DFT results

## gas-phase reaction Ta(nPr)F4 → TaHF4 + propene
ωB97M(2)//PBE0-D3(BJ) results
remark: not checked against measurements; the saddle lies below the separated products
single-step enthalpy barrier at 298 K: 125.6 kJ/mol